Simulation summary

When a neutral Ge monovacancy (V$_{\mathrm{Ge}}$) (site 1 of 2) in orthorhombic ordered Ge$_{0.3}$Si$_{0.7}$ [No. 44] (30-atom cell, Si-rich) is calculated with PBE+rVV10L (remark: doubtful: it includes the strain energy of another functional's geometry), the formation energy E$_f$ is 3.25 eV.

When the (11-20) surface of TiNbN2 [P3m1] (4.8 Å film) is calculated with GGA-PBE, the calculated band gap is 0.00 eV.